- ordered Al0.5In0.5Sb (P-4m2, No. 115): AM05 (remark: doubtful: it includes the strain energy of another functional's geometry) enthalpy of mixing ΔH_mix from the F-43m end members InSb and AlSb 8.066 meV/atom